Formula	System	Functional	Remark	Result
elementary step (CH₃)₃CN* → CH₃C(CH₃)N* + CH₃* over the Si termination of hexagonal MoSi₂(101̄1)	-	r2SCAN+rVV10//rev-vdW-DF2	the same calculation in rev-vdW-DF2 missed its lab check	activation energy from the adsorbed reactant 2.08 eV
formation of 2 H* from surface-bound H₂ on the (0001) facet of Ru with 2.5 Cp rings per nm² already adsorbed	lateral cell area: 1.59 nm²	optB88-vdW//rev-vdW-DF2	the same calculation in rev-vdW-DF2 missed its lab check on clean surfaces' barriers; an adsorbed state may be short-lived; the top lies below the separated reactants or products	activation energy from the adsorbed reactant -0.02 eV
decomposition of surface-bound CH₃CH to surface-bound CH₃ and CH on aluminum-terminated RuAl(100)	-	optB88-vdW//rev-vdW-DF2	the same calculation in rev-vdW-DF2 missed its lab check	activation energy from the adsorbed reactant 1.59 eV
the reaction CH3C(CH2)OH* → CH3C(CH)OH* + H* on Si-terminated CoSi2(111)	-	rev-vdW-DF2	this method missed its lab check	activation energy from the adsorbed reactant 0.50 eV; transition-state energy referenced to the vapour-phase reactant -0.31 eV
the reaction AlI* → Al* + I* on Mo(321)	-	optB88-vdW//rev-vdW-DF2	the same calculation in rev-vdW-DF2 missed its lab check	activation energy from the adsorbed reactant 0.05 eV; transition-state energy referenced to the vapour-phase reactant -3.89 eV
the reaction Al(N(CH3)2)3Br* → Al(N(CH3)2)3* + Br* on Al-terminated γ-TiAl(110)	-	r2SCAN+rVV10//rev-vdW-DF2	the same calculation in rev-vdW-DF2 missed its lab check; the slab's lower magnetic state isn't used	activation energy from the adsorbed reactant 0.97 eV
surface reaction AlCl* ⟶ Al* + Cl* on the Al/Ir-terminated IrAl(110) slab	-	rev-vdW-DF2	this method missed its lab check	activation energy from the adsorbed reactant 1.14 eV; transition-state energy referenced to the vapour-phase reactant -2.19 eV
breakup of surface-bound CH₃CH₂CH into surface-bound CH₃CH₂C and H fragments on (021)-oriented, Si-terminated C49 TiSi₂ (crystal axes chosen so that a < c < b)	-	rev-vdW-DF2	this method missed its lab check	activation energy from the adsorbed reactant 0.65 eV
surface reaction AlH₃Cl_ads → AlH₃_ads + Cl_ads on single-crystal Ir(111)	-	RPBE//rev-vdW-DF2	a bond is so stretched that an adsorbate may be little more than its pieces; the barrier may be far too high, as the path may not begin at the reactant's lowest pose	activation energy from the adsorbed reactant 1.54 eV
reaction Rh(cod)(Cp)* → Rh(cyclo[CCHCHCHCH])(cod)* + H* on Rh(111) precovered with 5.7 NH per nm²	1.57 nm² cell, cod: 1,5-cyclooctadiene	RPBE//rev-vdW-DF2	the reactant is unbound in this method, so this means little	activation energy from the adsorbed reactant 1.50 eV
the reaction SiF3N(CH3)2* → N(CH3)2* + SiF3* on Ni-terminated δ-Ni2Si(100) (axes b < a < c)	-	r2SCAN+rVV10//rev-vdW-DF2	the same calculation in rev-vdW-DF2 missed its lab check; DFT didn't follow the whole path	activation energy from the adsorbed reactant 0.99 eV; transition-state energy referenced to the vapour-phase reactant -0.37 eV
dissociation step *CH₂NH₂ → *CH₂ + *NH₂ on the (110) facet of W	-	RPBE//rev-vdW-DF2	-	activation energy from the adsorbed reactant 0.77 eV
reaction W((CH3)3CN)2* → W(CH3C(CH2)(CH3)N)((CH3)3CN)* + H* on Si-terminated tetragonal WSi2(112)	-	optB88-vdW//rev-vdW-DF2	the same calculation in rev-vdW-DF2 missed its lab check	activation energy from the adsorbed reactant 1.71 eV
surface reaction C₂H₅_ads → C₂H₄_ads + H_ads on single-crystal Co(0001)	-	rev-vdW-DF2	this method missed its lab check	activation energy from the adsorbed reactant 0.17 eV
dissociation step *HCOOH → *HCO + *OH on the (111) facet of Cu	-	rev-vdW-DF2	this method missed its lab check	activation energy from the adsorbed reactant 1.29 eV; transition-state energy referenced to the vapour-phase reactant 0.86 eV
loss of a C atom from CCCCC* to the Al/Ni-terminated NiAl(110) surface, leaving CCCC* + C*	-	optB88-vdW//rev-vdW-DF2	the same calculation in rev-vdW-DF2 missed its lab check	activation energy from the adsorbed reactant 1.56 eV
reaction Al(C2H5)2(Cp)* → Al(C2H5)(Cp)* + C2H5* on Al-terminated θ-CuAl2(001)	-	r2SCAN+rVV10//rev-vdW-DF2	the same calculation in rev-vdW-DF2 missed its lab check	activation energy from the adsorbed reactant 0.29 eV; transition-state energy referenced to the vapour-phase reactant -1.05 eV
decomposition of adsorbed SiIOC(CH₃)(CHC(CH₃)(O)) to adsorbed acetylacetonate and adsorbed SiI on the silicon-terminated (011) surface of PtSi (indexed with b < a < c)	acac: acetylacetonate	optB88-vdW//rev-vdW-DF2	the same calculation in rev-vdW-DF2 missed its lab check; a much lower path may exist	activation energy from the adsorbed reactant 1.61 eV
reaction Mo(N(CH3)2)(NH)* → Mo(N(CH3)2)N* + H* on Mo/N-terminated β-Mo2N(001)	-	r2SCAN+rVV10//rev-vdW-DF2	the same calculation in rev-vdW-DF2 missed its lab check	activation energy from the adsorbed reactant 1.29 eV
reaction Ta(HN(CH3)2)(N(CH3)2)(NH)* → Ta(N(CH3)2)(NH)* + HN(CH3)2* on N-terminated ε-TaN(10-11)	-	RPBE//rev-vdW-DF2	-	activation energy from the adsorbed reactant 0.70 eV
surface reaction CH₂NH(a) → CH₂(a) + NH(a) on NiSi(010) terminated by both Ni and Si atoms (cell with b < a < c)	-	rev-vdW-DF2	this method missed its lab check	activation energy from the adsorbed reactant 1.72 eV; transition-state energy referenced to the vapour-phase reactant -0.76 eV
TiI₄* → TiI₃* + I* on N/Ti-terminated TiN(100)	-	rev-vdW-DF2	this method missed its lab check; an adsorbed state has a lower form, perhaps behind a barrier; DFT didn't follow the whole path	activation energy from the adsorbed reactant 0.03 eV
surface decomposition of AlBr₂Cl* to AlBrCl* + Br* on the Al termination of Al₃Ti(110)	-	r2SCAN+rVV10//rev-vdW-DF2	the same calculation in rev-vdW-DF2 missed its lab check	activation energy from the adsorbed reactant 0.15 eV; transition-state energy referenced to the vapour-phase reactant -2.08 eV
the reaction BN* → B* + N* on Si-terminated NiSi2(111)	-	optB88-vdW//rev-vdW-DF2	the same calculation in rev-vdW-DF2 missed its lab check; the surface itself rearranges	activation energy from the adsorbed reactant 2.20 eV
the reaction Ta(C2H4)F4* → TaF4* + C2H4* on Al-terminated Al3Ta(110)	-	RPBE//rev-vdW-DF2	-	activation energy from the adsorbed reactant 0.80 eV
the reaction Ir(cyclo[CCHCHCHCH])* → Ir* + cyclo[CCHCHCHCH]* on Si-terminated IrSi(011) (axes b < a < c)	-	RPBE//rev-vdW-DF2	the saddle has no imaginary mode on a rigid slab	activation energy from the adsorbed reactant 1.66 eV
decomposition of adsorbed Co(CH₂CHCH₂)(CO) to adsorbed Co(CO) and CH₂CHCH₂ over Co/Si-terminated CoSi(100) with 12.8 preadsorbed silicon atoms per square nanometer	lateral cell area: 1.17 nm²	r2SCAN+rVV10//rev-vdW-DF2	the same calculation in rev-vdW-DF2 missed its lab check on clean surfaces' barriers; the surface itself rearranges; the layer rearranges into a higher form than its reference, and a lower one may exist; the slab's lower magnetic state isn't used	activation energy from the adsorbed reactant 1.15 eV; reverse activation energy relative to the separately adsorbed products 2.00 eV